DFT results

| Formula | Symmetry | Case | Method | Median vg of heat-carrying phonons along the direction of lowest κ [km/s] | Median lifetime of heat-carrying phonons along the direction of lowest thermal conductivity [ps] |
|---|---|---|---|---|---|
| HP-potassium triborate | - | 600 K | r²SCAN | 1.2 | 0.59 |
| As2Te5 | #12 | 600 K | r2SCAN+rVV10 | 0.75 | 4.5 |